First-principles data

| Crystal | Theory | Remark | Thermochemical threshold at 0 K [eV] |
|---|---|---|---|
| the gas-phase dissociative electron attachment e⁻ + InMe2(NHMe) → InMe2 + NHMe⁻ | PBE0-D3(BJ)//ωB97X-D3(BJ) | not checked against measurements | 2.52 |
| polar dissociation of an isolated GeCl2(NH2) molecule to GeCl2⁺ and NH2⁻ by electron impact | r2SCAN-D4//ωB97X-D3(BJ) | not checked against measurements | 11.13 |